Computed values

With DFT (r2SCAN), we obtain for a hydrogen–aluminum defect pair (H_i–Al_Si) in 3C-SiC (space group F-43m) (3C polytype, charge 0, Cs symmetry, atom: the defect's H, with 1 C and 1 Al as neighbours) an on-site force constant along the stiffest axis (all other atoms fixed) of 27.8 eV/Å², a middle eigenvalue of the on-site force-constant matrix with all other atoms held fixed of 7.57 eV/Å², a minimum principal value of the onsite force-constant tensor Φii (all other atoms clamped) of 1.53 eV/Å² and an EZP(H) − EZP(D) in the harmonic approximation of 85 meV. With DFT (r2SCAN), we obtain for an oxygen–oxygen defect pair (O_As–O_As) in zinc-blende AlAs (charge +2, C2v symmetry, atom: one of the defect's two O, with 3 Al as neighbours) (remark: further local modes may be missing) an on-site force constant along the stiffest axis (all other atoms fixed) of 11.4 eV/Å², a middle eigenvalue of the on-site force-constant matrix with all other atoms held fixed of 10.0 eV/Å² and a minimum principal value of the onsite force-constant tensor Φii (all other atoms clamped) of 6.15 eV/Å². With DFT (r2SCAN), we obtain for N on O's site next to Si on Y's site in cubic Y2O3 (space group Ia-3) (charge +3, C1 symmetry, atom: the defect's Si, with 3 O and 1 N as neighbours) an on-site force constant along the stiffest axis (all other atoms fixed) of 46.2 eV/Å², a middle eigenvalue of the on-site force-constant matrix with all other atoms held fixed of 38.8 eV/Å² and a minimum principal value of the onsite force-constant tensor Φii (all other atoms clamped) of 30.3 eV/Å². Calculations on a fluorine–aluminum defect pair (F_i–Al_Ge) in diamond-cubic Ge (at the measured lattice, charge 0, C1 but nearly Cs symmetry, atom: the defect's F, with 1 Al and 1 Ge as neighbours) with DFT (r2SCAN) (remark: the cell may be too small) yield an on-site force constant along the stiffest axis (all other atoms fixed) of 22.6 eV/Å², a middle eigenvalue of the on-site force-constant matrix with all other atoms held fixed of 2.74 eV/Å² and a minimum principal value of the onsite force-constant tensor Φii (all other atoms clamped) of 0.76 eV/Å².